First-principles data

compound  symmetry  system  method  remark  result
InGa5P3Sb3  P3m1  under 2 GPa pressure  PET-MAD-S 1.6+D3(BJ) (machine-learned potential)  without LO-TO splitting  ω_max(Γ) 381 cm-1
InCu3  P-6m2  -  HSE06  -  calculated E_g 0.00 eV
Cs5HBr4  C2/m  -  r2SCAN  -  static dielectric constant κ 6.2
WCo5  P-62m  in the unit cell of CuCo5  PBEsol  -  magnetization M 0.57 Bohr magnetons per atom
In2Al4N3Sb3  P3m1  -  r2SCAN+SOC  -  volume 20.7 Å^3/atom
Ta3W3N4  P4mm  -  r2SCAN  -  calculated E_g 0.00 eV
In4Ga2P3As3  P3m1  -  HSE06  -  calculated E_g 0.81 eV
SrPd2In  P63/mmc  -0.5% uniaxial strain along [11-20]  PET-OMat-S (machine-learned potential)  -  volume 24.1 Å^3/atom
PdZnF6  R-3  -  r2SCAN  -  calculated E_g 2.16 eV
SrBi2HfO6  R3  -  TASK  -  m_e* 0.95 m₀
PtCu2  P-3m1  -  vdW-DF-C09  -  volume 12.9 Å^3/atom
Ag2P2O7  C2/m  -  HISS  -  calculated E_g (direct) 0.834 eV
AlB2-type NbB2  P6/mmm  +3.6% shear strain between [11-20] and [0001]  r2SCAN  without LO-TO splitting  ω_max(Γ) 801 cm-1
PbTe2  I4/mcm  -  N12  -  volume 32.5 Å^3/atom
ZrTi2B2  I4/mmm  -  TM  -  calculated E_g 0.00 eV
Cs2MoO2S2  C2/c  -3.6% (001) biaxial strain  PBEsol  -  volume 27.0 Å^3/atom